Simulation summary

At the DFT-r2SCAN level, V2O2(CN2) (P-3m1) shows a nearest-neighbour C–N distance of 1.22 angstrom and a nearest-neighbour V–O distance of 1.97 angstrom.

At the DFT-r2SCAN level, Ni₂NbIn (#225) (remark: metallic, and in good metals electrons carry most of the heat) shows a Pugh's ductility index (B/G) of 3.16, a longitudinal sound velocity v_L of 5.28 km/s, a shear sound velocity of 2.49 km/s, an average sound speed v_avg of 2.80 km/s, a Θ_D of 343 K and a minimum lattice thermal conductivity κ_min of 0.96 W m⁻¹ K⁻¹.